Computed values

HSE06+TS (on r2SCAN+rVV10's structures) run on aluminum oxyhydroxide [P6₃mc, hexagonal], scheme: MBD-FI, parts: layers finished: exfoliation energy from HSE06 with the Tkatchenko–Scheffler correction = 158.2 meV Å⁻²
HSE06+TS (on r2SCAN+rVV10's structures, with its gain from restacking) run on aluminum chromium telluride Al₇Cr₃Te₁₄ [P3̄, trigonal], scheme: MBD-FI, parts: layers finished: exfoliation energy from HSE06 with the Tkatchenko–Scheffler correction = 18.4 meV Å⁻²
HSE06+TS (on r2SCAN+rVV10's structures) run on Zn(NH2)F [Pmm2], scheme: MBD-FI, parts: layers finished: exfoliation energy from HSE06 with the Tkatchenko–Scheffler correction = 42.3 meV Å⁻²
HSE06+TS (on r2SCAN+rVV10's structures) run on bismuth disulfide [C2/m, monoclinic], scheme: MBD-FI, parts: layers finished: exfoliation energy from HSE06 with the Tkatchenko–Scheffler correction = 24.2 meV Å⁻²
HSE06+TS (on r2SCAN+rVV10's structures) run on K2Sc9Te10 [P-3m1], scheme: MBD-FI, parts: layers (remark: unreliable with an alkali metal) finished: exfoliation energy from HSE06 with the Tkatchenko–Scheffler correction = 101.6 meV Å⁻²
HSE06+TS (on r2SCAN+D4's structures) run on 3R-molybdenum disulfide, scheme: MBD-FI, parts: layers finished: exfoliation energy from HSE06 with the Tkatchenko–Scheffler correction = 36.9 meV Å⁻²
HSE06+TS (on r2SCAN+rVV10's structures) run on TaHS₂ [R3m, rhombohedral], scheme: MBD-FI, parts: layers finished: exfoliation energy from HSE06 with the Tkatchenko–Scheffler correction = 31.2 meV Å⁻²
HSE06+TS (on r2SCAN+rVV10's structures) run on titanium vanadium selenide TiVSe₄ [P2/m, monoclinic], scheme: MBD-FI, parts: layers finished: exfoliation energy from HSE06 with the Tkatchenko–Scheffler correction = 31.9 meV Å⁻²
HSE06+TS (on r2SCAN+D4's structures) run on Te₃SO₁₂ [P1̄, triclinic], scheme: MBD, parts: layers finished: exfoliation energy from HSE06 with the Tkatchenko–Scheffler correction = 12.6 meV Å⁻²
HSE06+TS run on Zr2TeI2 [P63/mmc], scheme: MBD-FI, parts: layers finished: exfoliation energy from HSE06 with the Tkatchenko–Scheffler correction = 28.6 meV Å⁻²
HSE06+TS (on r2SCAN+rVV10's structures) run on 6R-tantalum disulfide [R3m, rhombohedral], scheme: MBD-FI, parts: layers finished: exfoliation energy from HSE06 with the Tkatchenko–Scheffler correction = 36.6 meV Å⁻²
HSE06+TS (on r2SCAN+rVV10's structures) run on Pd₁₉Ga₂Te₃₀Br₆ [P1̄, triclinic], scheme: MBD-FI, parts: layers finished: exfoliation energy from HSE06 with the Tkatchenko–Scheffler correction = 11.2 meV Å⁻²